{"formula": "monoclinic HfO2(-111) hydroxylated to 2.3 terminal OH/nm² and 2.3 bridging OH/nm²", "case": "reaction O-H* + O-SiH3* → (O)2SiH2* + H2 (later ligand exchange; following O-H* + SiH3(NiPr2) → O-SiH3* + HNiPr2; the grafted Si is bonded to two O of the surface), 1.31 nm² cell", "xc": "r²SCAN+rVV10", "remark": "the saddle covers only a later part of the step; charges from the smooth valence density", "Bader atomic charge on the reacting Hf centre at the saddle point [e]": 2.65, "Bader atomic charge on the reacting O centre at the saddle point [e]": -1.23, "Bader atomic charge on the reacting Si centre at the saddle point [e]": 2.93}